DFT results

r2SCAN molecular dynamics gives the recoil ejection of HfF4 from the surface of reconstructed m-HfO₂(001) (initially bare) with 11.4 per nm² of O→2 F substitutions (collective outward surface-normal recoil of 19.1 eV on HfF₄ with its co-shared ligands, 2 Hf-O, 1 Hf-F and 4 F-Hf substrate bonds, Hf 1.22 Å below the highest atom, 1.06 nm² cell, 0 K, one trajectory) (remark: may be off, as the trajectory didn't conserve energy well) a gain in potential energy (at 363.11 fs) of 13.84 eV, a gain in potential energy (at 410.8 fs) of 13.24 eV and a gain in potential energy (at 456.25 fs) of 14.74 eV.